First-principles data

Within transition-state theory on HSE06-D3(BJ)//r2SCAN+rVV10, the reaction Hf(OiPr)4 → Hf(OiPr)3* + OiPr* (Hf(OiPr)4 = tetraisopropoxohafnium) on a-HfO2 (6.7 OH/nm²) (10 Pa gas pressure, 2.39 nm² cell) (remark: r2SCAN+rVV10 missed its lab check on sticking probabilities; one patch of a glass that a learned potential made; other bonds change too; the saddle may be that of another motion; with estimated vibrations) is found to have a log k (base 10, k in s⁻¹) for the surface reaction from the adsorbed state at 250 °C of -2.3.
Within transition-state theory on rev-vdW-DF2//r2SCAN+rVV10, the reaction AlH3(NMe3) → AlH3* + NMe3* (AlH3(NMe3) = trihydrido(trimethylamine)aluminium) at a full inhibitor layer of aniline (bound by aniline → C6H6N* + ½ H2; 4.5 per nm²) on bare TiN(100) (1.78 nm² cell, gas at 10 Pa) (remark: not checked against measurements; a higher saddle may lie on the way; from a constrained structure, not a true saddle; its electronic state is in doubt; the inhibitors move aside, over an unknown barrier; with estimated vibrations) is found to have a log k (base 10, k in s⁻¹) for the surface reaction from the adsorbed state at 250 °C of -12.6.
The reaction [C6H5O]* + Hf(NMe2)4 → NMe2* + [C6H5O]Hf(NMe2)3* (Hf(NMe2)4 = tetrakis(dimethylamido)hafnium) at a full inhibitor layer of phenol (bound by phenol → C6H5O* + ½ H2; 2.5 per nm²), less one molecule per cell, on bare Ru(0001) (1.57 nm² cell, gas at 10 Pa) was studied in transition-state theory on rev-vdW-DF2//r2SCAN+rVV10 (remark: not checked against measurements; an unconfirmed saddle; with estimated vibrations), where its log k (base 10, k in s⁻¹) for the surface reaction from the adsorbed state at 250 °C equals 0.8.
The reaction O-[C3H9Si]* + GaCl3 → O-GaCl2* + [C3H9Si]Cl at a full inhibitor layer of (dimethylamino)trimethylsilane (bound by SiMe3(NMe2) + H* → SiC3H9* + C2H7N; 2.8 per nm²) on a-SiO2 (4.1 OH/nm²) (10 Pa gas pressure, 1.45 nm² cell) was studied in transition-state theory on ωB97M-V//r2SCAN+rVV10 (remark: not checked against measurements; one patch of a glass that a learned potential made; the slab has a lower form; with estimated vibrations), where its log k (base 10, k in s⁻¹) for the surface reaction from the adsorbed state at 250 °C equals -1.0.